formula; symmetry; theory; remark; calculated energy band gap [eV]; measured
K2SnS2O8; R-3m; r2SCAN; -; 4.41; -
C11H8Cl2N2OZn; C2/c; HSE06; -; 4.15; -
CsFeSe2O8; P-3m1; HSE06; -; 3.63; -
cesium potassium gallium oxide CsK4GaO4; Pbca; HSE06; -; 3.87; -
palladium gold telluride Pd8Au2Te; C2/m; HSE06; -; 0.00; -
La4Ag2O; I4/mmm; r2SCAN; -; 0.00; -
sodium nickel vanadium sulfide Na2NiVS4; P-1; r2SCAN; -; 0.42; -
lutetium yttrium oxide Lu3Y13O24; C2; HSE06; -; 5.59; -
C2H2N6; P21/c; r2SCAN+rVV10; -; 3.61; -
cesium potassium chromium fluoride CsK2CrF6; P21/c; HSE06; -; 5.99; -
K2DyTmS4; P2/m; HSE06; 4f levels left out; 3.23; -
lithium copper hafnium sulfide LiCu3HfS4; P-43m; HSE06; -; 3.16; -
VOF; P21; r2SCAN+U; -; 0.78; -
lithium calcium hafnium selenide Li2CaHfSe4; P2/m; HSE06; -; 1.56; -
C18H20Ag2N4O6S2; P-1; HSE06; -; 3.65; -
nickel cobalt oxide NiCo2O6; Cmce; r2SCAN+U+rVV10; -; 1.24; -
cerium iron silicide CeFeSi2; P-1; r2SCAN; -; 0.00; -
strontium rhodium phosphide SrRhP; P21/c; HSE06; -; 0.00; -
barium zirconium nitride Ba4ZrN4; P-1; HSE06; -; 1.84; -
intermetallic Sr8MgZn2; C2/m; r2SCAN; -; 0.00; -
strontium palladium platinum boride Sr3PdPt6B2; R-3m; r2SCAN; -; 0.00; -
barium zinc germanide Ba2ZnGe; P21/m; r2SCAN; -; 0.00; -
intermetallic Pd2AgZn; P4/mmm; r2SCAN; -; 0.00; -
PbO2H2; Cm; HSE06; -; 3.36; -
ThK2GeTe4; P2/m; HSE06; -; 1.70; -
actinium manganese indium oxide Ac2MnInO6; C2/m; r2SCAN+U; -; 1.02; -
mercury zinc plutonium oxide HgZn2PuO6; P1; HSE06; -; 2.45; -
lithium beryllium aluminum sulfide LiBe2AlS4; I-42m; HSE06; -; 4.22; -
antifluorite K2O; -; r2SCAN; -; 2.25; -
Ca2Pd2Al3; C2/m; r2SCAN; -; 0.00; -
CuSe3I; R-3m; HSE06; -; 2.01; band gap 1.95 eV
rubidium plutonium oxide Rb4PuO5; I4/m; r2SCAN+U; -; 1.52; -